Simulation summary

compound & symmetry & system & functional & result \\
\hline
InAl$_2$GaSb$_3$As & No. 6 & +2% biaxial strain in the (001) plane & HSE & mean atomic volume 29.7 Å^3/atom \\
tetragonal SnO & - & -2.4% uniaxial strain along [110] & MVS & DOS within ~0.2 eV of E$_F$ 0.054 states/eV per atom \\
Ag$_7$Ga & No. 69 & - & PET-OMAD-S (machine-learned potential) & mean atomic volume 16.5 Å^3/atom \\
Hf$_2$NbAl & No. 63 & - & MACE-MPA-0 (machine-learned potential) & G$_{Hill}$ 62.45 GPa; Hill Young's modulus E$_H$ 163.1 GPa; Hill-averaged Poisson ratio 0.305; v$_L$ (polycrystal) 4.638 km s⁻¹; polycrystalline transverse sound velocity 2.455 km s⁻¹; elastic Debye temperature θ$_D$ 305.6 K \\